Computed values

AlTi$_2$LaO$_6$ (space group No. 8), constrained to the LaTi$_2$SbO$_6$ lattice by GGA-PBEsol → average nearest-neighbor distance ⟨d$_{NN}$⟩ 1.957 Å, mean Al-site bond distance (CN = 2) 1.913 Å
germanium nitride (space group No. 159), -2.4% biaxial strain in (0001), no Poisson relaxation by GGA-PBEsol → average nearest-neighbor distance ⟨d$_{NN}$⟩ 1.812 Å, minimum distance from N to its nearest neighbors 1.805 Å, maximum first-shell bond length around nitrogen 1.829 Å
WOSe (space group P-6m2), -4.5% uniaxial strain along [0001], other dimensions held by rev-vdW-DF2 → average nearest-neighbor distance ⟨d$_{NN}$⟩ 2.309 Å, minimum distance from W to its nearest neighbors 2.116 Å, maximum first-shell bond length around tungsten 2.503 Å
ReMoSe$_4$, 2D form by GGA-PBEsol → average nearest-neighbor distance ⟨d$_{NN}$⟩ 2.501 Å, vertical height h between the lowest and highest atoms 3.587 Å, a 3.184 Å, lattice parameter b 5.677 Å, mean Se-site bond distance (CN = 3) 2.523 Å
CrMo$_3$N$_4$ (space group No. 12), uniaxially strained by +1.5% along [0001], zero transverse strain by GGA-PBEsol → average nearest-neighbor distance ⟨d$_{NN}$⟩ 2.121 Å, minimum distance from Mo to its nearest neighbors 2.166 Å, maximum first-shell bond length around molybdenum 2.171 Å
InBiTe$_3$, 2D form by GGA-PBE → average nearest-neighbor distance ⟨d$_{NN}$⟩ 3.032 Å, vertical height h between the lowest and highest atoms 7.274 Å, a 4.364 Å, mean In-site bond distance (CN = 6) 3.056 Å
Nb$_2$HfO$_6$ (space group No. 5), constrained to the HfTi$_2$O$_6$ lattice by GGA-PBE → average nearest-neighbor distance ⟨d$_{NN}$⟩ 1.909 Å, mean Nb-site bond distance (CN = 4) 1.906 Å
CdAlInO$_4$ (space group No. 160), constrained to the InAlZnO$_4$ lattice by GGA-PBE → average nearest-neighbor distance ⟨d$_{NN}$⟩ 1.944 Å, mean Cd-site bond distance (CN = 4) 2.103 Å
ordered Ti$_{1.5}$Zr$_{0.5}$NbN$_3$ (space group No. 156), constrained to the Hf$_3$ZrNb$_2$N$_6$ lattice by r²SCAN → average nearest-neighbor distance ⟨d$_{NN}$⟩ 2.222 Å, mean Ti-site bond distance (CN = 6) 2.211 Å
carbon, 2D form, uniaxially strained in-plane by +0.75%, normal to a shortest lattice vector by GGA-PBEsol → average nearest-neighbor distance ⟨d$_{NN}$⟩ 1.422 Å, vertical height h between the lowest and highest atoms 0.000 Å, minimum distance from C to its nearest neighbors 1.422 Å, maximum first-shell bond length around carbon 1.428 Å, in-plane lateral strain -0.130 %
Ag$_4$NaSb$_2$ (space group No. 166), uniaxially strained by +3% along [1$\bar{1}$00], zero transverse strain by GGA-PBEsol → average nearest-neighbor distance ⟨d$_{NN}$⟩ 2.877 Å, minimum distance from Ag to its nearest neighbors 2.792 Å, maximum first-shell bond length around silver 3.506 Å
ordered Hf$_{0.5}$Ti$_{0.5}$B (space group No. 11), +1% biaxial strain in (001), no Poisson relaxation by GGA-PBE → average nearest-neighbor distance ⟨d$_{NN}$⟩ 2.153 Å, minimum distance from B to its nearest neighbors 1.863 Å, maximum first-shell bond length around boron 1.869 Å
GeBiSbS$_4$, 2D form, +1.6% equibiaxial in-plane strain by LDA → average nearest-neighbor distance ⟨d$_{NN}$⟩ 2.654 Å, vertical height h between the lowest and highest atoms 9.648 Å, minimum distance from S to its nearest neighbors 2.495 Å, maximum first-shell bond length around sulfur 2.982 Å
Ti2Ni2GeSi3 (space group Pm), +3% biaxial strain in the (001) plane, other dimensions held by GGA-PBE → average nearest-neighbor distance ⟨d$_{NN}$⟩ 2.458 Å, minimum distance from Ti to its nearest neighbors 2.617 Å, maximum first-shell bond length around titanium 3.159 Å
ordered Hg$_{0.25}$Cd$_{0.75}$S$_{0.75}$Te$_{0.25}$ (space group No. 8), constrained to the HgZn$_3$S$_3$Te lattice by GGA-PBEsol (remark: doubtful: a control may not isolate what it is meant to, or may not be quite as described) → average nearest-neighbor distance ⟨d$_{NN}$⟩ 2.461 Å, mean Cd-site bond distance (CN = 4) 2.524 Å
TaAsCl, 2D form, uniaxial ε = +3.2% along the shortest lattice translation by GGA-PBEsol (remark: doubtful: the cells may differ in a second way, such as a distortion that only some of them made, so their differences needn't come from the stated change) → average nearest-neighbor distance ⟨d$_{NN}$⟩ 2.553 Å, vertical height h between the lowest and highest atoms 3.793 Å, minimum distance from As to its nearest neighbors 2.694 Å, maximum first-shell bond length around arsenic 2.715 Å, in-plane lateral strain -3.581 %